DFT results

VNbTaN3 (P3m1, trigonal), +1.5% biaxial strain in the (0001) plane, other dimensions held by r2SCAN-L => density of states within about 0.2 eV of the Fermi energy 0.099 states/eV per atom
NiPtCo2 (P4/mmm, tetragonal) by r2SCAN+rVV10 => density of states within about 0.2 eV of the Fermi energy 0.751 states/eV per atom, mean Fermi velocity ⟨vF⟩ 4.049 10⁵ m/s, spin polarisation near the Fermi level -60.24 %, maximum spin magnetic moment on a single atom 2.040 Bohr magnetons